DFT results

Within DFT-PBE, Ca₂ZrSnO₆ (P4/mmm, tetragonal) (remark: without LO-TO splitting) is found to have a highest phonon wavenumber at q = 0 (without LO–TO splitting) of 779 1/cm. Within PBE+rVV10L, Ni3Al4 (C2/m) (+2% uniaxial strain along [010]) is found to have a mean density of states in a window of roughly ±0.2 eV centred on EF of 0.498 states/eV per atom.